DFT results

rev-vdW-DF2 run on adlayer of atomic Si on Mo/Si-terminated tetragonal MoSi2(110), 1.25 nm² cell (remark: not checked against measurements; lies above a mixture of thinner and denser layers in rev-vdW-DF2) finished: ΔE_f per adsorbate at 5.6 nm^-2 vs. SiH₄(g) and H₂(g), mean = -0.43 eV, ΔE_f per adsorbate at 8.0 nm^-2 vs. SiH₄(g) and H₂(g), mean = -0.40 eV
optB88-vdW//rev-vdW-DF2 run on an adlayer of atomic I on Ru(0001), 1.02 nm² cell finished: ΔE_f per adsorbate at 6.9 nm^-2 vs. I2(g), mean = -2.16 eV, ΔE_f per adsorbate at 7.9 nm^-2 vs. I2(g), mean = -1.83 eV, ΔE_f per adsorbate at 8.8 nm^-2 vs. I2(g), mean = -1.59 eV